First-principles data

Calculations on NbMoN2 (niobium molybdenum nitride) in Pmm2 with SevenNet-l3i5 (machine-learned potential) yield a formation energy per atom of -0.70 eV atom⁻¹. With DFT (LDA), we obtain for Al3InP2Sb2 in Fmm2 (remark: doubtful: it includes the strain energy of another functional's geometry) a formation energy per atom of -0.27 eV atom⁻¹.